Simulation summary

compound & symmetry & method & result \\
\hline
orthorhombic NaBH4 (sodium borohydride) & #62 & r2SCAN meta-GGA & hole mass along the a-axis 2.9 m_e; hole effective mass along the c axis 3.5 m_e; b-axis hole mass mh,b 4.0 m_e \\
tetragonal ordered Mg0.5Cd0.5S & #141 & r2SCAN meta-GGA & ab-plane hole mass 0.41 m_e; hole effective mass along the c axis 49 m_e \\